{"compound": "HfO4Zr", "space_group": "Pc", "system": "pair made of substitutional Al on the Hf site and substitutional W on the Hf site (Al_Hf–W_Hf), polar orthorhombic phase, Hf and Zr in alternate (001) planes, charge -2, spin 3/2, about C1 symmetry, nucleus: Zr with 7 O at 2.05 to 2.29 Å, 3.42 Å from the atom with the most spin", "method": "DD-PBE0 on HSE06 geometries", "remark": "hardly checked against measurements for such a metal; the isotropic part is numerically unsure by about 3 MHz; the isotropic part lacks core polarization", "isotropic ⁹¹Zr HFCC [MHz]": -3.86}
{"compound": "monoclinic ZrO2", "space_group": "P21/c", "system": "Cl on O's site next to Ta on Zr's site, charge 0, spin 1, on the O site with 3 Zr at a mean 2.09 Å, about C1 symmetry, nucleus: Zr with 7 O at 2.05 to 2.28 Å, 3.19 Å from the atom with the most spin", "method": "r²SCAN on HSE06 geometries", "remark": "hardly checked against measurements for such a metal; the isotropic part is numerically unsure by about 3 MHz; the isotropic part lacks core polarization; in a test radical the isotropic part was over 25% off the all-electron value", "isotropic ⁹¹Zr HFCC [MHz]": 4.45}